amorphous InGaZnO4, O atom (bonded to 1 In and 3 Zn; 3.32 Å from the defect) at interstitial H (charge -1; as a hydroxyl; nearest metals Zn at 2.3 Å, Zn at 2.5 Å, Ga at 2.6 Å, Zn at 2.6 Å and Ga at 2.7 Å) by r2SCAN (remark: not checked against measurements; a learned potential made the glass; metals trap two of the electrons, and in HSE06 such forms are almost never as stable as charge +1; without the cell's charged background, about 0.2 eV higher per unit of positive charge; with the core hole its sign may differ) -> initial-state contribution to the O 1s binding energy shift from the average over O atoms in the defect-free film 0.24 eV, defect-induced initial-state shift in the O 1s binding energy of the same atom -0.08 eV